Calculated properties

Task: estimate the LDA result for the (11-20) face of CoRh (#187) (5.2 Å thick layer).
Answer: magnetization M 1.34 μB per atom

Task: estimate the LDA result for NiCo5 (#10).
Answer: magnetization M 1.40 μB per atom

Task: estimate the r²SCAN result for Zr4VTa3C4N4 (#156) (remark: doubtful).
Answer: magnetization M 0.23 μB per atom

Q: What does HSE give for a 2D sheet of CdCl2-type cobalt chloride (#166) (3-layer stack)?
A: The magnetization M is 1.00 μB per atom.

Task: estimate the GGA-PBE result for the (101) face of Fe2KAs2 (#139) (3.6 Å thick layer).
Answer: magnetization M 0.87 μB per atom

Task: estimate the GGA-PBE result for the (010) face of NiFeB2 (#38) (5.8 Å thick layer).
Answer: magnetization M 0.34 μB per atom

Q: What does optB88-vdW give for the (110) face of Al2RhCo (#123) (10.4 Å thick layer)?
A: The magnetization M is 0.02 μB per atom.

Task: estimate the r²SCAN result for the (100) surface of Mn2Sb (P4/nmm) (7.7 Å film) (remark: not the ground state; doubtful: the cells may differ in a second way, such as a distortion that only some of them made, so their differences needn't come from the stated change).
Answer: magnetization M 2.32 μB per atom

Q: What does rSCAN give for the (001) face of B20-type manganese monogermanide (9.4 Å thick layer)?
A: The magnetization M is 1.30 μB per atom.

Task: estimate the r²SCAN result for Co3Ir (Pmm2).
Answer: magnetization M 1.58 μB per atom

Q: What does GGA-PBEsol give for L12 Ni3Mn (#221)?
A: The magnetization M is 1.20 μB per atom.
Experiment gives Ni3Mn (Pm-3m) a saturation moment per atom of 1.015 μB (ordered, annealed 3 weeks at 470 C, extrapolated to infinite field and 0 K, specific magnetization).

Task: estimate the rev-vdW-DF2 result for chromium(III) oxychloride (CrOCl) (#59).
Answer: magnetization M 1.00 μB per atom

Q: What does r2SCAN+D3(BJ) give for vanadium tetrafluoride (VF4) (#14)?
A: The magnetization M is 0.20 μB per atom.

Task: estimate the GGA-PBEsol result for the (11-20) face of RuCo (#166) (5.2 Å thick layer) (remark: doubtful).
Answer: magnetization M 0.73 μB per atom

Q: What does r²SCAN give for the (110) face of NiCoFe2 (#123) (4.0 Å thick layer) (remark: doubtful: the cells may differ in a second way, such as a distortion that only some of them made, so their differences needn't come from the stated change)?
A: The magnetization M is 2.08 μB per atom.

Q: What does GGA-PBEsol give for the (110) face of TiCo (#221) (12.5 Å thick layer) (remark: doubtful)?
A: The magnetization M is 0.13 μB per atom.

Q: What does r²SCAN give for Co2FeMn (#99)?
A: The magnetization M is 2.27 μB per atom.

Task: estimate the GGA-PBE result for the (100) surface of Co2Cu (I4/mmm) (6.4 Å film).
Answer: magnetization M 1.16 μB per atom

Task: estimate the GGA-PBE result for the (101) face of CuRh2 (#140) (5.5 Å thick layer).
Answer: magnetization M 0.13 μB per atom

Task: estimate the GGA-PBE result for a (110) film of NiFe (about 9 Å thick ({100} on the underlying cubic axes), with Al for the outermost Fe).
Answer: magnetization M 0.95 μB per atom

Task: estimate the BLYP result for the (110) face of half-Heusler FeTiSb (10.4 Å thick layer).
Answer: magnetization M 0.25 μB per atom

Q: What does GGA-PBEsol give for the (11-20) face of ZnCoOS (#156) (6.9 Å thick layer)?
A: The magnetization M is 0.75 μB per atom.

Task: estimate the GGA-PBE result for the (111) surface of L12 TiCo3 (Pm-3m) (8.2 Å film).
Answer: magnetization M 0.72 μB per atom

Task: estimate the revPBE+D3(BJ) result for Cu2SeO5 (#12).
Answer: magnetization M 0.00 μB per atom